Computed values

crystal, space group, functional, "fast impact-ionisation onset E_onset (electrons, G0W0) [eV]", G0W0 onset of fast hole-initiated impact ionisation [eV], G0W0 quasiparticle lifetime of electrons 15 eV above the conduction band minimum [fs], calculated G0W0 quasiparticle gap used in the ionisation rate calculation [eV]
MgGa₂SiN₄, No. 121, G0W0 from r2SCAN, 10.3, 12.4, 1.57, 4.64